At the TM level, spinel silicon nitride ((111)-plane biaxial strain: -1.5%) shows a median photon energy of the optical transitions of 10.53 eV, a strain-induced change in total energy of 10.29 meV per atom and an avg. in-plane stress (+ = tension) of -13.37 GPa.
At the SevenNet-0 (machine-learned potential) level, Hf3NbAl12 (space group Im-3m) shows a lowest zone-center optical phonon frequency (negative if imaginary) of 60.55 1/cm.
According to r2SCAN, NbMn2Fe (space group P4/mmm) (remark: doubtful: it relaxed to a cell whose proportions differ from the given one's by over 8%) has a volume of 14 Å³/atom.
According to HSE06, Ag3CuS2 (space group I41/a) (remark: doubtful) has an orientationally averaged effective hole mass (harmonic average) of 0.683 mₑ.